- LaAlSi2 in P-3m1: DFT (r2SCAN) n(Si 3p) per atom summed over filled states 2.9, DOS-weighted average of E − EF over occupied Si 3p states -3.42 eV
- cesium americium oxide (Cs₂AmO₄) in I4/mmm, tetragonal: DFT (r2SCAN) n(O 2p) per atom summed over filled states 4.7, oxygen 2p band centre (filled states only, valence band top at zero) -2.54 eV
- Ti2AuZn3 in Fmmm: DFT (r2SCAN) n(Ti 3d) per atom summed over filled states 3.1, DOS-weighted average of E − EF over occupied Ti 3d states -1.64 eV, n(Au 5d) per atom summed over filled states 9.6, DOS-weighted average of E − EF over occupied Au 5d states -5.39 eV, n(Zn 3d) per atom summed over filled states 9.9, DOS-weighted average of E − EF over occupied Zn 3d states -7.52 eV
- V₄InGeN₂ in P-6m2, hexagonal: DFT (r2SCAN) n(Ge 4s) per atom summed over filled states 1.5, DOS-weighted average of E − EF over occupied Ge 4s states -9.12 eV, n(Ge 4p) per atom summed over filled states 2.9, DOS-weighted average of E − EF over occupied Ge 4p states -3.72 eV, n(N 2p) per atom summed over filled states 4.1, DOS-weighted average of E − EF over occupied N 2p states -6.17 eV
- nickel titanium telluride (NiTi₃Te₆) in R-3, rhombohedral: DFT (r2SCAN) n(Te 5p) per atom summed over filled states 4.4, DOS-weighted average of E − EF over occupied Te 5p states -3.30 eV
- C₄H₄CdCl₂N₆ in C2/c, monoclinic: r²SCAN+rVV10 n(H 1s) per atom summed over filled states 0.7, hydrogen 1s band centre (filled states only, valence band top at zero) -7.14 eV, n(Cl 3p) per atom summed over filled states 5.7, chlorine 3p band centre (filled states only, valence band top at zero) -1.11 eV
- Ba4GdMn3O12 in R-3m: r²SCAN+U n(Ba 5p) per atom summed over filled states 5.9, DOS-weighted average of E − EF over occupied Ba 5p states -10.67 eV, n(Gd 5d) per atom summed over filled states 1.4, DOS-weighted average of E − EF over occupied Gd 5d states -2.63 eV, n(Gd 4f) per atom summed over filled states 7.0, DOS-weighted average of E − EF over occupied Gd 4f states -2.08 eV
- CaNiP₄O₁₂ in C2/c, monoclinic: r²SCAN+U n(Ni 3d) per atom summed over filled states 8.2, nickel 3d band centre (filled states only, valence band top at zero) -1.84 eV, n(P 3p) per atom summed over filled states 1.1, phosphorus 3p band centre (filled states only, valence band top at zero) -5.76 eV, n(O 2p) per atom summed over filled states 5.1, oxygen 2p band centre (filled states only, valence band top at zero) -2.94 eV
- ZrSnF6 in Cmme: r²SCAN+rVV10 n(Zr 4d) per atom summed over filled states 1.5, zirconium 4d band centre (filled states only, valence band top at zero) -5.03 eV, n(Sn 5s) per atom summed over filled states 1.8, tin 5s band centre (filled states only, valence band top at zero) -2.61 eV, n(Sn 5p) per atom summed over filled states 0.7, tin 5p band centre (filled states only, valence band top at zero) -4.33 eV
- Mg4AuGe in P4/mmm: DFT (r2SCAN) n(Au 5d) per atom summed over filled states 9.8, DOS-weighted average of E − EF over occupied Au 5d states -5.10 eV, n(Ge 4s) per atom summed over filled states 1.8, DOS-weighted average of E − EF over occupied Ge 4s states -8.43 eV, n(Ge 4p) per atom summed over filled states 4.5, DOS-weighted average of E − EF over occupied Ge 4p states -2.24 eV
- Ca2Rh5AlSi2 in P4/mbm: DFT (r2SCAN) n(Rh 4d) per atom summed over filled states 8.6, DOS-weighted average of E − EF over occupied Rh 4d states -2.80 eV, n(Al 3p) per atom summed over filled states 2.2, DOS-weighted average of E − EF over occupied Al 3p states -3.15 eV, n(Si 3p) per atom summed over filled states 2.8, DOS-weighted average of E − EF over occupied Si 3p states -4.35 eV
- AgPuF6 in P-31c: r²SCAN+U n(Ag 4d) per atom summed over filled states 9.8, silver 4d band centre (filled states only, valence band top at zero) -0.74 eV, n(Pu 6d) per atom summed over filled states 1.2, plutonium 6d band centre (filled states only, valence band top at zero) -4.64 eV, n(Pu 5f) per atom summed over filled states 4.5, plutonium 5f band centre (filled states only, valence band top at zero) -2.86 eV
- Y₆Ge₂Se₃S in C2/m, monoclinic: DFT (r2SCAN) n(Y 4d) per atom summed over filled states 2.0, n(Ge 4s) per atom summed over filled states 1.3, DOS-weighted average of E − EF over occupied Ge 4s states -8.47 eV, n(Ge 4p) per atom summed over filled states 3.3, DOS-weighted average of E − EF over occupied Ge 4p states -1.99 eV, n(Se 4p) per atom summed over filled states 4.7
- C₇H₆ClNO₂ in P-1, triclinic: r²SCAN+rVV10 n(C 2p) per atom summed over filled states 2.6, carbon 2p band centre (filled states only, valence band top at zero) -4.63 eV, n(H 1s) per atom summed over filled states 0.7, hydrogen 1s band centre (filled states only, valence band top at zero) -4.95 eV, n(O 2p) per atom summed over filled states 4.4, oxygen 2p band centre (filled states only, valence band top at zero) -3.20 eV
- cesium potassium calcium bromide (Cs₂KCa₂Br₇) in I4/mmm, tetragonal: r²SCAN+rVV10 n(Cs 5p) per atom summed over filled states 6.0, cesium 5p band centre (filled states only, valence band top at zero) -6.61 eV, n(K 3p) per atom summed over filled states 6.0, potassium 3p band centre (filled states only, valence band top at zero) -12.55 eV, n(Br 4p) per atom summed over filled states 5.8, bromine 4p band centre (filled states only, valence band top at zero) -1.03 eV
- intermetallic Hf₄Co₃Cu in Pmm2, orthorhombic: DFT (r2SCAN) n(Hf 5d) per atom summed over filled states 3.1, DOS-weighted average of E − EF over occupied Hf 5d states -2.30 eV, n(Co 3d) per atom summed over filled states 7.9, DOS-weighted average of E − EF over occupied Co 3d states -1.93 eV, n(Cu 3d) per atom summed over filled states 9.6, DOS-weighted average of E − EF over occupied Cu 3d states -3.89 eV
- TlAgSO₄ in P6₃, hexagonal: DFT (r2SCAN) n(S 3p) per atom summed over filled states 1.2, sulfur 3p band centre (filled states only, valence band top at zero) -6.72 eV, n(O 2p) per atom summed over filled states 4.9, oxygen 2p band centre (filled states only, valence band top at zero) -3.48 eV
- Zr2Ir2Ge in C2/c: DFT (r2SCAN) n(Ge 4p) per atom summed over filled states 3.0, DOS-weighted average of E − EF over occupied Ge 4p states -3.92 eV
- Ba₇Ge₃N₂ in Cmmm, orthorhombic: DFT (r2SCAN) n(N 2p) per atom summed over filled states 4.7, DOS-weighted average of E − EF over occupied N 2p states -1.37 eV
- Bi2Se3 in P21/m: r²SCAN+rVV10 n(Bi 6s) per atom summed over filled states 2.0, bismuth 6s band centre (filled states only, valence band top at zero) -10.30 eV, n(Bi 6p) per atom summed over filled states 2.3, n(Se 4p) per atom summed over filled states 4.5, selenium 4p band centre (filled states only, valence band top at zero) -2.20 eV
- vanadium phosphide (VP₄) in C2/c, monoclinic: DFT (r2SCAN) n(V 3d) per atom summed over filled states 4.1, DOS-weighted average of E − EF over occupied V 3d states -2.05 eV, n(P 3p) per atom summed over filled states 3.5, DOS-weighted average of E − EF over occupied P 3p states -4.97 eV
- Ga₂SiF₆ in Fm-3m, cubic: DFT (r2SCAN) n(Ga 4s) per atom summed over filled states 1.9, gallium 4s band centre (filled states only, valence band top at zero) -1.15 eV, n(Ga 4p) per atom summed over filled states 0.4, gallium 4p band centre (filled states only, valence band top at zero) -3.72 eV, n(Si 3p) per atom summed over filled states 0.7, silicon 3p band centre (filled states only, valence band top at zero) -5.62 eV
- intermetallic Ti₅In₂Al in I4/mmm, tetragonal: DFT (r2SCAN) n(Al 3p) per atom summed over filled states 2.6, DOS-weighted average of E − EF over occupied Al 3p states -2.40 eV
- intermetallic Y₂Zr₅Ir₃ in Cmc2₁, orthorhombic: DFT (r2SCAN) n(Y 4d) per atom summed over filled states 2.1, DOS-weighted average of E − EF over occupied Y 4d states -1.89 eV, n(Zr 4d) per atom summed over filled states 3.0, DOS-weighted average of E − EF over occupied Zr 4d states -2.08 eV, n(Ir 5d) per atom summed over filled states 7.9, DOS-weighted average of E − EF over occupied Ir 5d states -3.18 eV
- Sc2Pd2Ga in C2/c: DFT (r2SCAN) n(Ga 4p) per atom summed over filled states 2.7, DOS-weighted average of E − EF over occupied Ga 4p states -2.57 eV
- cerium magnesium nitride (CeMgN₂) in Pnma, orthorhombic: DFT (r2SCAN) n(Ce 5d) per atom summed over filled states 1.7, cerium 5d band centre (filled states only, valence band top at zero) -2.51 eV, n(Ce 4f) per atom summed over filled states 1.0, cerium 4f band centre (filled states only, valence band top at zero) -1.12 eV, n(N 2p) per atom summed over filled states 4.2, nitrogen 2p band centre (filled states only, valence band top at zero) -1.86 eV
- cadmium gallium chloride (CdGa₂Cl₈) in C2/m, monoclinic: r²SCAN+rVV10 n(Cd 4d) per atom summed over filled states 10, cadmium 4d band centre (filled states only, valence band top at zero) -6.70 eV, n(Ga 4s) per atom summed over filled states 0.9, gallium 4s band centre (filled states only, valence band top at zero) -7.66 eV, n(Ga 4p) per atom summed over filled states 1.5, n(Cl 3p) per atom summed over filled states 5.4
- calcium protactinium hydride (Ca₂PaH₈) in Immm, orthorhombic: DFT (r2SCAN) n(Pa 6d) per atom summed over filled states 3.0, DOS-weighted average of E − EF over occupied Pa 6d states -4.67 eV, n(Pa 5f) per atom summed over filled states 1.7, DOS-weighted average of E − EF over occupied Pa 5f states -1.61 eV, n(H 1s) per atom summed over filled states 1.3, DOS-weighted average of E − EF over occupied H 1s states -4.43 eV
- Ti₄Sb₂P in Pbam, orthorhombic: DFT (r2SCAN) n(Ti 3d) per atom summed over filled states 3.0, DOS-weighted average of E − EF over occupied Ti 3d states -1.70 eV, n(Sb 5s) per atom summed over filled states 1.6, DOS-weighted average of E − EF over occupied Sb 5s states -9.99 eV, n(Sb 5p) per atom summed over filled states 3.7, DOS-weighted average of E − EF over occupied Sb 5p states -3.33 eV
- hafnium tantalum nitride (Hf₄TaN₄) in I4/m, tetragonal: DFT (r2SCAN) n(Hf 5d) per atom summed over filled states 2.5, DOS-weighted average of E − EF over occupied Hf 5d states -3.90 eV, n(Ta 5d) per atom summed over filled states 3.6, DOS-weighted average of E − EF over occupied Ta 5d states -2.73 eV, n(N 2p) per atom summed over filled states 4.1, DOS-weighted average of E − EF over occupied N 2p states -5.76 eV
- protactinium iron phosphide (PaFe₄P₁₂) in Im-3, cubic: DFT (r2SCAN) n(P 3p) per atom summed over filled states 3.4, phosphorus 3p band centre (filled states only, valence band top at zero) -4.89 eV
- intermetallic CaPdSn₆ in Amm2, orthorhombic: DFT (r2SCAN) n(Pd 4d) per atom summed over filled states 9.3, DOS-weighted average of E − EF over occupied Pd 4d states -3.43 eV, n(Sn 5s) per atom summed over filled states 1.6, DOS-weighted average of E − EF over occupied Sn 5s states -6.84 eV, n(Sn 5p) per atom summed over filled states 2.6, DOS-weighted average of E − EF over occupied Sn 5p states -3.12 eV